Computed values

Ge1 Si5 Ta1 W2 (P4/nmm) was studied in Meep, on r²SCAN (remark: a lower bound), where its extinction ratio of the wire-grid polariser at a wavelength of 365 nm equals 67.6 dB. Within Meep, on r²SCAN, NbW2 (I4/mmm) is found to have an extinction ratio of the wire-grid polariser at a wavelength of 365 nm of 36.2 dB and a pass-axis transmittance of the wire grid at 365 nm of 65 %. Within Meep, on r²SCAN, O6 Sc1 Ta3 (R-3) is found to have an extinction ratio of the wire-grid polariser at a wavelength of 365 nm of 11.3 dB and a pass-axis transmittance of the wire grid at 365 nm of 67 %. Within Meep, on r²SCAN with the gap of HSE06, NiSi3P4 (Cm) is found to have an extinction ratio of the wire-grid polariser at a wavelength of 365 nm of 37.2 dB and a pass-axis transmittance of the wire grid at 365 nm of 64 %. Within Meep, on r²SCAN, B1 Ir3 Sc1 (P-6m2) is found to have an extinction ratio of the wire-grid polariser at a wavelength of 365 nm of 29.4 dB and a pass-axis transmittance of the wire grid at 365 nm of 66 %. As1 Ge2 Sb3 Zn2 (C2) was studied in Meep, on r²SCAN with the gap of HSE06, where its extinction ratio of the wire-grid polariser at a wavelength of 365 nm equals 38.1 dB and its pass-axis transmittance of the wire grid at 365 nm equals 62 %. Ir1 N1 W2 (P-6m2) was studied in Meep, on r²SCAN, where its extinction ratio of the wire-grid polariser at a wavelength of 365 nm equals 49.2 dB and its pass-axis transmittance of the wire grid at 365 nm equals 60 %. Al12 Ca1 La6 Na1 O20 Si12 Th8 (R-3m) (gap: HSE06, wavelength: 365, period: 100, width: 30, height: 150) was studied in Meep, on r²SCAN, where its extinction ratio of the wire-grid polariser at a wavelength of 365 nm equals 32.2 dB and its pass-axis transmittance of the wire grid at 365 nm equals 64 %. antiperovskite Mg<sub>3</sub>BiN (gap: own, wavelength: 365, period: 100, width: 30, height: 150) was studied in Meep, on r²SCAN, where its extinction ratio of the wire-grid polariser at a wavelength of 365 nm equals 58.4 dB and its pass-axis transmittance of the wire grid at 365 nm equals 57 %. As3 Ga4 N1 (P-43m) was studied in Meep, on r²SCAN, where its extinction ratio of the wire-grid polariser at a wavelength of 365 nm equals 22.0 dB and its pass-axis transmittance of the wire grid at 365 nm equals 67 %. Within Meep, on r²SCAN+U with the gap of HSE06, delafossite CuRhO2 (R-3m) is found to have an extinction ratio of the wire-grid polariser at a wavelength of 365 nm of 9.9 dB and a pass-axis transmittance of the wire grid at 365 nm of 81 %. skutterudite Co<sub>2</sub>Ge<sub>3</sub>Te<sub>3</sub> was studied in Meep, on r²SCAN with the gap of HSE06, where its extinction ratio of the wire-grid polariser at a wavelength of 365 nm equals 45.3 dB and its pass-axis transmittance of the wire grid at 365 nm equals 61 %. Within Meep, on r²SCAN+rVV10, Si6 Ta2 W1 (I4/mmm) is found to have an extinction ratio of the wire-grid polariser at a wavelength of 365 nm of 51.1 dB and a pass-axis transmittance of the wire grid at 365 nm of 59 %. ScIr2Al (Fm-3m) (gap: HSE06, wavelength: 365, period: 100, width: 30, height: 150) was studied in Meep, on PBEsol, where its extinction ratio of the wire-grid polariser at a wavelength of 365 nm equals 31.0 dB and its pass-axis transmittance of the wire grid at 365 nm equals 65 %. Within Meep, on r²SCAN, Rh1 Ru3 Sc3 Sn1 (R-3m) is found to have an extinction ratio of the wire-grid polariser at a wavelength of 365 nm of 48.8 dB and a pass-axis transmittance of the wire grid at 365 nm of 60 %. W5Mo4Re3C12 (Amm2) was studied in Meep, on r²SCAN (remark: a lower bound), where its extinction ratio of the wire-grid polariser at a wavelength of 365 nm equals 67.6 dB. As6 Ir7 Lu4 (Im-3m) was studied in Meep, on r²SCAN, where its extinction ratio of the wire-grid polariser at a wavelength of 365 nm equals 31.8 dB and its pass-axis transmittance of the wire grid at 365 nm equals 65 %. Bi1 Ga2 Sb2 (P3m1) (gap: HSE06, wavelength: 365, period: 100, width: 30, height: 150) was studied in Meep, on r²SCAN, where its extinction ratio of the wire-grid polariser at a wavelength of 365 nm equals 40.4 dB and its pass-axis transmittance of the wire grid at 365 nm equals 64 %. Within Meep, on r²SCAN, Bi2 S2 Se1 (Pnma) (gap: own, wavelength: 365, period: 100, width: 30, height: 150) is found to have an extinction ratio of the wire-grid polariser at a wavelength of 365 nm of 47.5 dB and a pass-axis transmittance of the wire grid at 365 nm of 60 %. Ge4 Hf3 Ni4 Ti1 (I-42m) was studied in Meep, on r²SCAN with the gap of HSE06, where its extinction ratio of the wire-grid polariser at a wavelength of 365 nm equals 63.0 dB and its pass-axis transmittance of the wire grid at 365 nm equals 57 %. As1 Fe1 Ta1 (F-43m) (gap: HSE06, wavelength: 365, period: 100, width: 30, height: 150) was studied in an index that was given by hand (remark: with an index that was given by hand), where its extinction ratio of the wire-grid polariser at a wavelength of 365 nm equals 49.7 dB, its pass-axis transmittance of the wire grid at 365 nm equals 56 %, its film refractive index at 365 nm equals 4.68 and its film extinction coefficient at 365 nm equals 3.45. Within Meep, on r²SCAN, B1 Hf1 Ir3 (Pm-3m) is found to have an extinction ratio of the wire-grid polariser at a wavelength of 365 nm of 50.9 dB and a pass-axis transmittance of the wire grid at 365 nm of 55 %. half-Heusler HfCoBi (gap: HSE06, wavelength: 365, period: 100, width: 30, height: 150) was studied in an index that was given by hand (remark: with an index that was given by hand), where its extinction ratio of the wire-grid polariser at a wavelength of 365 nm equals 64.2 dB, its pass-axis transmittance of the wire grid at 365 nm equals 58 %, its film refractive index at 365 nm equals 4.01 and its film extinction coefficient at 365 nm equals 2.53. Within Meep, on r²SCAN, Dy2LuPbB (P4/mmm) is found to have an extinction ratio of the wire-grid polariser at a wavelength of 365 nm of 40.2 dB and a pass-axis transmittance of the wire grid at 365 nm of 64 %. Within Meep, on r²SCAN with the gap of HSE06, Sc4NbV3Ir8Sb8 (C2) is found to have an extinction ratio of the wire-grid polariser at a wavelength of 365 nm of 58.3 dB and a pass-axis transmittance of the wire grid at 365 nm of 58 %. Within Meep, on r²SCAN with the gap of HSE06, Al4 Be20 Co4 Ru1 Si1 (R3m) is found to have an extinction ratio of the wire-grid polariser at a wavelength of 365 nm of 61.3 dB and a pass-axis transmittance of the wire grid at 365 nm of 59 %. CuPd4O5 (P42/m) (gap: HSE06, wavelength: 365, period: 100, width: 30, height: 150) was studied in Meep, on r²SCAN+U, where its extinction ratio of the wire-grid polariser at a wavelength of 365 nm equals 18.7 dB and its pass-axis transmittance of the wire grid at 365 nm equals 66 %. Ba1 Li1 Sb1 (P6<sub>3</sub>/mmc) was studied in Meep, on r²SCAN with the gap of HSE06, where its extinction ratio of the wire-grid polariser at a wavelength of 365 nm equals 18.2 dB and its pass-axis transmittance of the wire grid at 365 nm equals 67 %. Hf2 Ir1 Rh3 Zn2 (Pn-3m) was studied in Meep, on r²SCAN, where its extinction ratio of the wire-grid polariser at a wavelength of 365 nm equals 31.6 dB and its pass-axis transmittance of the wire grid at 365 nm equals 65 %. rutile-type ruthenia was studied in Meep, on r²SCAN, where its extinction ratio of the wire-grid polariser at a wavelength of 365 nm equals 16.0 dB and its pass-axis transmittance of the wire grid at 365 nm equals 70 %. Within Meep, on r²SCAN+U, Mn7 O16 Ru1 (Cmmm) is found to have an extinction ratio of the wire-grid polariser at a wavelength of 365 nm of 26.5 dB and a pass-axis transmittance of the wire grid at 365 nm of 66 %. Within Meep, on r²SCAN+U with the gap of HSE06, O2 Te1 Ti2 (I4/mmm) is found to have an extinction ratio of the wire-grid polariser at a wavelength of 365 nm of 27.7 dB and a pass-axis transmittance of the wire grid at 365 nm of 65 %.